Simulation summary

clean Ru(0001), reaction RuCp2 → C10H9Ru* + H* (by C-H scission; RuCp2 = bis(cyclopentadienyl)ruthenium) at a full inhibitor layer of acetic acid (bound by AcOH → C2H3O2* + ½ H2; 7.6 per nm²), less one molecule per cell,, in-plane cell area 1.57 nm² by r²SCAN+rVV10 (remark: not checked against measurements) → transition-state level, with the zero of energy at the separated reactants 2.23 eV, activation barrier from the adsorbed state 2.74 eV, inhibitor-induced shift in transition-state energy (inhibited minus uninhibited surface, each at its best site) 4.31 eV, E(adsorbed products) − E(separated reactants) 2.03 eV
a-Si₃N₄ surface bearing 4.3 NH₂ groups and 4.3 NH groups per nm², reaction N-H* + MoO2(acac)2 → N-MoO2(acac)* + Hacac (MoO2(acac)2 = bis(acetylacetonato)dioxomolybdenum) at a full inhibitor layer of acetic acid (bound by AcOH + NH2* → C2H3O2* + NH3; 4.3 per nm²), in-plane cell area 1.16 nm² by optB88-vdW//r²SCAN+rVV10 (remark: not checked against measurements; an unconfirmed saddle; its edge-sharing tetrahedra may be unusually reactive; one patch of a glass that a learned potential made; the slab has a lower form) → transition-state level, with the zero of energy at the separated reactants 0.75 eV, activation barrier from the adsorbed state 2.01 eV, inhibitor-induced shift in transition-state energy (inhibited minus uninhibited surface, each at its best site) 1.40 eV
amorphous SiO₂ with 4.1 OH/nm², reaction [C5H13O2Si]* + Ru(dmbd)(CO)3 → [C5H13O2Si]Ru(dmbd)(CO)2* + CO (Ru(dmbd)(CO)3 = tricarbonyl(2,3-dimethylbutadiene)ruthenium) at a full inhibitor layer of trimethoxy(propyl)silane (bound by Si(nPr)(OMe)3 + H* → SiC5H13O2* + CH4O; 2.8 per nm²), less one molecule per cell,, in-plane cell area 1.45 nm² by optB88-vdW//r²SCAN+rVV10 (remark: not checked against measurements; an unconfirmed saddle; one patch of a glass that a learned potential made; the slab has a lower form) → transition-state level, with the zero of energy at the separated reactants 0.79 eV, activation barrier from the adsorbed state 1.97 eV
hydroxylated α-Al2O3(0001), with 15.3 bridging OH per nm², reaction O-AlMe2* + O3 → O-AlMe(CH2-OOOH)* (oxidant's insertion; following O-H* + AlMe3 → O-AlMe2* + CH4; the grafted Al is bonded to one O and one OH of the surface), 1.37 nm² cell by HSE06-D3(BJ)//r²SCAN+rVV10 (remark: not checked against measurements; a higher saddle may lie on the way; one determinant describes ozone poorly) → ΔE‡ measured from the infinitely separated reactants 0.19 eV
clean W(110), reaction [CHO2]* + HfCp(NMe2)3 → NMe2* + [CHO2]Hf(C5H5)(NMe2)2* (HfCp(NMe2)3 = (cyclopentadienyl)tris(dimethylamido)hafnium) at a full inhibitor layer of HCOOH (bound by HCOOH → CHO2* + ½ H2; 7.4 per nm²), in-plane cell area 1.48 nm² by rev-vdW-DF2//r²SCAN+rVV10 (remark: not checked against measurements; from a constrained structure, not a true saddle) → transition-state level, with the zero of energy at the separated reactants 4.53 eV, activation barrier from the adsorbed state 5.22 eV
amorphous HfO₂ with 6.7 OH/nm², reaction O-H* + Hf(NEtMe)4 → O-Hf(NEtMe)3* + HNEtMe (Hf(NEtMe)4 = tetrakis(ethylmethylamido)hafnium) at a full inhibitor layer of (dimethylamino)trimethylsilane (bound by SiMe3(NMe2) + H* → SiC3H9* + C2H7N; 2.5 per nm²), in-plane cell area 1.19 nm² by ωB97M-V//r²SCAN+rVV10 (remark: not checked against measurements; a surface atom is drawn up, over an unknown barrier; from a constrained structure, not a true saddle; one patch of a glass that a learned potential made; the top may be a constrained point on the way into the layer) → transition-state level, with the zero of energy at the separated reactants 0.58 eV, activation barrier from the adsorbed state 1.71 eV, inhibitor-induced shift in transition-state energy (inhibited minus uninhibited surface, each at its best site) 2.83 eV